Computed values

r2SCAN gives V₂Ni₅Pt₂ (space group No. 2) a V 3d orbital occupancy per atom of 3.9, a DOS-weighted average of E − EF over occupied V 3d states of -2.35 eV, a Ni 3d orbital occupancy per atom of 8.8, a DOS-weighted average of E − EF over occupied Ni 3d states of -1.94 eV, a Pt 5d orbital occupancy per atom of 8.9 and a DOS-weighted average of E − EF over occupied Pt 5d states of -4.45 eV.
r²SCAN+rVV10 predicts that C₁₂H₁₆N₆O₂₀Zn (space group No. 2) has a N 2p orbital occupancy per atom of 1.8, a VBM-referenced center of mass of the occupied N 2p partial DOS of -7.88 eV, a H 1s orbital occupancy per atom of 0.4 and a VBM-referenced center of mass of the occupied H 1s partial DOS of -6.93 eV.
r2SCAN gives AgInF4 (space group C2/c) an Ag 4d orbital occupancy per atom of 10, a VBM-referenced center of mass of the occupied Ag 4d partial DOS of -0.57 eV, an In 5s orbital occupancy per atom of 0.4, a VBM-referenced center of mass of the occupied In 5s partial DOS of -6.71 eV, an In 5p orbital occupancy per atom of 0.5 and a VBM-referenced center of mass of the occupied In 5p partial DOS of -5.12 eV.
r2SCAN predicts that mercury (space group No. 65) has a Hg 5d orbital occupancy per atom of 10 and a DOS-weighted average of E − EF over occupied Hg 5d states of -7.16 eV.